First-principles data

[TASK] V_O + NH complex near the a-HfO2/a-SiO2 interface, a-HfO2 side of interface 1, d = 1.2 Å (remark: one site in one model; a metastable level in HSE06; the passivant doesn't stay bonded at the defect; includes a wider rearrangement of the stack; its depth differs with its charge; the same calculation in HSE06 missed its lab check): trap energy E_T − E_V for the +2/+1 transition, with respect to the a-HfO2 valence band = 0.92 eV